First-principles data

r2SCAN+SOC predicts that Cu₅SnSi (P4/mmm) has a volume of 13.9 Å³/atom.
PBEsol gives KTlPb₂Br₆ (R3) (remark: without LO-TO splitting) a highest zone-center phonon of 147 cm-1.